First-principles data

crystal & space group & theory & E$_f$ [eV atom⁻¹] & observed \\
\hline
A15 Nb$_3$Ga & Pm$\bar{3}$n & r²SCAN & -0.2 & - \\
FeAs$_2$ & I4/mcm & r²SCAN & 0.2 & FeAs2 (orthorhombic, Pnnm): formation enthalpy -44 kJ/mol, or -0.152 eV/atom \\
ordered Ga$_{0.25}$Al$_{0.75}$ & Pm$\bar{3}$m & r²SCAN & 0.1 & - \\
Cs$_2$KYI$_6$ & Fm$\bar{3}$m & r2SCAN+rVV10 & -1.7 & - \\
ZrBeSi & P63/mmc & r²SCAN & -0.8 & - \\
TaH2 & Fm-3m & r²SCAN & -0.1 & - \\